crystal; system; theory; remark; principal ¹⁷O hyperfine value (smallest in size) [MHz]; principal ¹⁷O hyperfine value (middle in size) [MHz]; principal ¹⁷O hyperfine value (largest in size) [MHz]; core-polarization part of the isotropic ¹⁷O hyperfine coupling [MHz]
low quartz (silicon(IV) oxide); H interstitial defect complexed with Zr replacing Si (H_i–Zr_Si), charge 0, spin 1/2, about C1 symmetry, nucleus: O with 2 Si at 1.61 to 1.62 Å, 3.36 Å from the atom with the most spin; DFT-HSE06; this charge is never the stable one; -14.9; -14.9; -18.8; 0.55